{"formula": "free-standing (001) slab of monoclinic (P21/c) Hf₀.₅Zr₀.₅O₂ with 6 cation layers", "case": "hafnium planes alternating with zirconium planes, each surface having 2 oxygen atom(s) per 27 Å² cell replaced with 2 fluorine atoms apiece", "xc": "r2SCAN+rVV10", "remark": "the same calculation in HSE06 missed its lab check; the k-mesh can miss a band edge", "ionization energy from the bulk VBM averaged over both surfaces [eV]": 9.42}
{"formula": "slab model of the orthorhombic Pca21 ZrO₂ (001) surface (free-standing, 6 cation layers)", "case": "polar c axis, 1 O replaced by N on the positive surface and 1 by F on the negative surface per 27 Å² cell", "xc": "HSE06 on r2SCAN+rVV10 geometries", "remark": "not checked against measurements; the k-mesh can miss a band edge", "ionization potential E_vac − E_VBM at the positively polarized surface [eV]": 8.09, "ionization potential (IP) of the negative polar face [eV]": 7.46, "electron affinity of the positive polar surface [eV]": 3.79, "Eea (negatively polarised face) [eV]": 3.16, "calculated E_gap (counting any surface states) [eV]": 4.30}
{"formula": "a free-standing (010) film of 4 cation layers cut from non-polar orthorhombic (Pbcn) HfO2", "case": "indexed on a 4.9 × 5.7 × 5.2 Å cell, bare", "xc": "one-shot HSE06 on r2SCAN+rVV10 orbitals and geometries", "remark": "this method missed its lab check; the k-mesh can miss a band edge", "ionization energy from the bulk VBM averaged over both surfaces [eV]": 8.63}